{"compound": "reaction GeCl4(g) + SiH4(g) → GeCl3SiH3(g) + HCl(g)", "method": "ωB97M-V//ωB97X-D3(BJ)", "Eckart tunneling correction factor for the highest transition state at 100 °C": 2.4, "Eckart tunneling correction factor for the highest transition state at 200 °C": 1.7, "Eckart tunneling correction factor for the highest transition state at 300 °C": 1.4, "Eckart tunneling correction factor for the highest transition state at 400 °C": 1.3}
{"compound": "aqueous-phase scission of the silicon–germanium bond in SiH(GeH3)F-GeH3 (a molecular model for SiGe) by the F⁻ ion", "system": "with 3 extra explicit water molecules and 1 M etchant, via an associative route other than the lowest route identified", "method": "ωB97M-V/C-PCM//B3LYP-D4", "remark": "this method missed its lab check; rough, as a constrained structure stands in for a saddle; ωB97M-V's barriers for Ge and SiGe are far above those from measured etch rates", "Gibbs energy of activation at 25 °C taken as the largest increase from the reactants or any preceding minimum [kJ/mol]": 40.5}
{"compound": "(Y, Al) co-substituted perovskite CaTiO3 (6 Y on Ca sites and 6 Al on Ti sites per 8 formula units)", "system": "single SQS, zero stress, space group Pm, pseudocubic axes a ≤ b ≤ c", "method": "DFT (PBEsol)", "remark": "not checked against measurements", "unit cell parameter a [angstrom]": 3.711, "b-axis lattice constant [angstrom]": 3.731, "lattice parameter c [angstrom]": 3.741, "unit-cell volume per formula unit (V/Z) [Å^3]": 51.77}
{"compound": "the reactant complex of the gas-phase protolysis ZnCl2 + HCOOH → Zn(HCOO)Cl + HCl", "system": "singlet", "method": "ωB97M-V//ωB97X-D3(BJ)", "remark": "not checked against measurements", "enthalpy relative to the separated reactants at 298 K [kJ/mol]": -78.2}
{"compound": "water-induced Ge–Ge bond scission in the GeH2(GeH3)-GeH3 cluster model of germanium in aqueous solution", "system": "model with 3 extra explicit waters, reacting directly in pure water without forming an adduct", "method": "r2SCAN-D4/SMD//B3LYP-D4", "remark": "this method missed its lab check; no saddle was found, so a constrained structure stands in for it", "free energy of TS1 (forming Ge-O, breaking Ge-Ge) relative to isolated reactants at 25 °C [kJ/mol]": 170.7}
{"compound": "amorphous InGaZnO4 cooled from the melt at 3 K/ps", "system": "O atom (bonded to 3 In and 1 Zn at 2.07 to 2.25 Å), sample 3, generated by quenching, no defect introduced", "method": "LAK on r2SCAN geometries", "remark": "such values missed their lab check; a learned potential made the glass", "¹⁷O QCC (C_Q) [MHz]": -1.52}
{"compound": "monoclinic (P21/c) HfO2 with Al on 6.25% of the cation sites and compensating vacancies on 1.56% of the O sites, with the dopants filling adjacent cation planes in turn, normal to the polar phase's b axis", "system": "stress-free, Hf30Al2O63 cell", "method": "DFT (r2SCAN)", "remark": "not checked against measurements", "total energy difference with respect to the polar Pca2_1 polymorph [meV per formula unit]": -58.7}
{"compound": "process e⁻ + AuCl(C2H4) → Au(C2H4)⁻ + Cl (DEA, gas phase, product anion as loosely associated fragments)", "method": "PBE0-D3(BJ)//ωB97X-D3(BJ)", "remark": "not checked against measurements", "thermochemical threshold E_th(0 K) [eV]": 2.83}
{"compound": "gas-phase dissociative attachment (e + AlCl2(OSiH3) → SiH3O + AlCl2⁻)", "method": "PBE0-D3(BJ)//ωB97X-D3(BJ)", "remark": "not checked against measurements", "thermochemical threshold E_th(0 K) [eV]": 3.19}
{"compound": "amorphous Ga-Zn-O with Ga:Zn = 2:1", "system": "Ga atom (neighbours O at 1.78, 1.81 and 1.83 Å; nearest metal Zn at 3.01 Å; 1.86 Å from the defect) at an O vacancy (charge +1; the missing O was bonded to 3 Ga; nearest metals Ga at 1.6 Å, Ga at 1.9 Å, Ga at 2.2 Å, Zn at 3.4 Å and Ga at 3.5 Å)", "method": "LAK on r2SCAN geometries", "remark": "not checked against measurements; a learned potential made the glass; the isotropic part lacks core polarization; this form is never the stable one in HSE06", "isotropic component of the ⁶⁹Ga hyperfine coupling tensor [MHz]": 198, "⁶⁹Ga principal HFCC (smallest in magnitude) [MHz]": 167, "intermediate-magnitude principal value of the ⁶⁹Ga hyperfine tensor [MHz]": 167, "principal value of A(⁶⁹Ga) with the largest magnitude [MHz]": 260}
{"compound": "a-In–Ga–Zn–O with cation ratio In:Ga:Zn = 4:2:3", "system": "O atom (bonded to 2 In and 2 Zn; 2.91 Å from the defect) at an O vacancy (charge 0; the missing O was bonded to 1 In, 1 Ga and 1 Zn; nearest metals Ga at 1.6 Å, Zn at 1.7 Å, In at 2.3 Å, In at 3.0 Å and Zn at 3.1 Å)", "method": "DFT (r2SCAN)", "remark": "such values missed their lab check; a learned potential made the glass", "¹⁷O QCC (C_Q) [MHz]": 3.13, "EFG asymmetry parameter η": 0.65}
{"compound": "Al2O3 on 4H-SiC(0001)", "system": "C atom (bonded to 3 Si at 1.87 to 1.90 Å and 1 Al at 1.99 Å; 3.0 Å from the defect's centre; 0.8 Å into the 4H-SiC from the interface at the C face (000-1) of 4H-SiC) at a C dangling bond (backed by three Si) (charge 0; spin moment 1 μB; 1.1 Å into the 4H-SiC from the interface at the C face (000-1) of 4H-SiC) in a stack", "method": "r2SCAN ΔSCF on HSE06 geometries", "remark": "atoms' shifts narrowly missed their lab check; one small model of the interface; the mean of any spin-split line", "ΔBE(C 1s) vs. the interior average of defect-free 4H-SiC [eV]": 0.08}
{"compound": "tetragonal Ta2La3N6", "space_group": "I4/mmm", "system": "r2SCAN-relaxed structure", "method": "r2SCAN with spin–orbit coupling + Boltzmann transport with a constant relaxation time", "remark": "the same calculation in r2SCAN missed its lab check on Hall coefficients for a constant mean free path; so anisotropic that a polycrystal's value can lie far from the mean; numerically unsure, as it hardly conducts in one direction", "ordinary R_H at 295 K (H ∥ a, low-field limit, negative if electron-like) [×10⁻¹⁰ m³/C]": -11.5, "low-field ordinary R_H (295 K, H ∥ c) [×10⁻¹⁰ m³/C]": -13.1, "295 K ordinary Hall coeff. (low field, avg. over directions, − for electrons, + for holes) [×10⁻¹⁰ m³/C]": -12.0}
{"compound": "clean anatase TiO2(101)", "system": "etch step *OH + *OH → *O + H2O(g) (H2O forming from OH and a neighbouring OH; once the site has reacted with 2 HF), lateral cell area of 1.16 nm²", "method": "RPBE//r2SCAN+rVV10", "remark": "not checked against measurements; the initial surface may have a lower form", "activation energy barrier [eV]": 0.70, "reverse activation energy from the adsorbed products [eV]": 0.39}
{"compound": "gas-phase reaction BiPh3 + NH3 → BiPh2(NH2) + C6H6", "method": "CCSD(T)//PBE0-D3(BJ)", "remark": "not checked against measurements", "reaction enthalpy change, ΔH_rxn (298 K) [kJ/mol]": 4.5}
{"compound": "an isolated pair of neutral Ge and Re atoms", "system": "lowest electronic state found, relative to the separate atoms", "method": "scalar-relativistic LDA", "remark": "not checked against measurements", "V(r = 0.8 Å) [eV]": 470.9, "V(r = 0.9 Å) [eV]": 284.6}
{"compound": "antiparallel PtS2 bilayer undergoing an interlayer translation from the AbC AcB to the AbC BaC registry", "system": "compressed along the stacking direction at 1 GPa, stacking written bottom first, anions in caps", "method": "DFT (LDA)", "remark": "not checked against measurements", "monolayer (1L) 2D stiffness C11 [N/m]": 89.9, "monolayer (1L) 2D stiffness C12 [N/m]": 24.9}
{"compound": "CO2/Rh(211)", "method": "RPBE//rev-vdW-DF2", "remark": "the same calculation in rev-vdW-DF2 missed its lab check", "E_ad (negative = bound) [eV]": 0.37, "formation energy taking H2O(g), CH4(g) and H2(g) as reference states [eV]": 2.39}
{"compound": "dissociative attachment of a free electron to ZrCl4(NH3) (gas phase, products ZrCl3(NH3)⁻ and Cl)", "method": "r2SCAN-D4//ωB97X-D3(BJ)", "remark": "not checked against measurements", "thermochemical threshold E_th(0 K) [eV]": 4.00}
{"compound": "adsorption structure of HfCl4 on bare, non-hydroxylated β-Ga2O3(010)", "system": "coverage 0.73 × 10¹⁴ cm⁻², molecular state", "method": "RPA+rSE@PBEsol//r2SCAN+rVV10", "remark": "not checked against measurements; the surface is metastable, as it has a lower form; at best metastable, as a reacted form is lower in r2SCAN+rVV10; a bond of the surface opens", "energy of adsorption, negative when adsorption is favorable [eV]": -3.83}
{"compound": "tetragonal (P42/nmc) phase of HfO2 doped with Ba on 3.12% of cation sites, with 1.56% of the O sites vacant for charge compensation", "system": "epitaxial constraint: polar phase (111), biaxial strain -2%, orientation of lowest energy for this phase, 1 SQS, Hf31BaO63", "method": "DFT (LDA)", "remark": "not checked against measurements; the tetragonal cell is distorted, and is tetragonal only on average", "average high-frequency dielectric constant ε_∞": 5.16}
{"compound": "a 2-atom Bi cluster on monolayer WSe2", "system": "unreacted with the surface", "method": "DFT (PBEsol)", "remark": "the same calculation in r2SCAN+rVV10 missed its lab check", "energy of the heaped or upright form less the flat-lying form [eV]": 0.05}
{"compound": "gas-phase dissociation SnMe3(OMe)⁺ → SnMe3 + OCH3⁺ (rearranged)", "method": "ωB97M-V//ωB97X-D3(BJ)", "remark": "not checked against measurements", "ΔE_diss(0 K) [eV]": 2.09}
{"compound": "Ti(NH3)I4(ads) → TiI4(ads) + NH3(ads) on mixed-terminated (N/Ti) TiN(100)", "method": "optB88-vdW//rev-vdW-DF2", "remark": "this method puts whole depositions too far uphill; an adsorbed state has a lower form, perhaps behind a barrier", "energy change of the surface reaction, each species adsorbed on its own [eV]": 1.78}